Calculated properties

## monoclinic VTl2Br4Cl2 [C2/m]
HSE06 hybrid DFT results
calculated band gap: 1.75 eV

## La3PrZr4O14 [R-3m]
HSE06 hybrid DFT results
remark: 4f levels left out
calculated band gap: 5.51 eV

## monoclinic ordered Sn2Se0.5S2.5 [C2/m]
r2SCAN+rVV10 results
avg. Im ε_inter for λ from 800 to 2500 nm: 12

## tetragonal PdFe [P4/nmm]
r2SCAN meta-GGA results
small-sphere absorption in water over the 400–700 nm range: 16 μm²/μm³
small-sphere absorption in water over the 700–1350 nm range: 4.7 μm²/μm³

## tetragonal ZnCuTe2 [I-42d]
r2SCAN+rVV10 results
mean Bader effective charge Q_B of Cu: 0.23 e
mean Bader effective charge Q_B of Zn: 0.53 e
mean Bader effective charge Q_B of Te: -0.38 e

## tetragonal ordered Hf0.5Ti0.5Mn [P4/mmm]
r2SCAN meta-GGA results
CIELAB lightness L*: 67
CIELAB a*: 0.00
CIELAB b*: -4
metric chroma C*_ab: 4

## cubic La2BaO4 [Fd-3m]
r2SCAN meta-GGA results
η_Q(O): 0.00
magnitude of e²qQ/h at the O site: 0.367 MHz
highest nuclear quadrupole resonance frequency of oxygen: 0.110 MHz

## monoclinic VMgF6 [C2]
HSE06 hybrid DFT results
maximum absolute site-projected moment within V spheres: 0.78 μB